Computed values

compound & case & method & remark & atoms-in-molecules (AIM) charge on In [e] & V_Bader(In) [Å3] & In magnetic moment [μB] & NN distance around In [Å] \\
\hline
In on W's site in amorphous Ni55W45 & mean over sites & DFT (r2SCAN) & a learned potential made the glass & 0.25 & 15.7 & 0 & 2.55 \\
In on Ti's site in amorphous Ti47N33O20 & mean over sites & DFT (r2SCAN) & a learned potential made the glass & 1.25 & 13.4 & 0 & 2.16 \\